crystal & space group & case & theory & average DOS within approximately ±0.2 eV of the Fermi level [states/eV per atom] \\
\hline
tetragonal Pd7BiTe2 & I4/mmm & (1 0 0) surface plane, 8.7 Å film & r2SCAN+SOC & 0.483 \\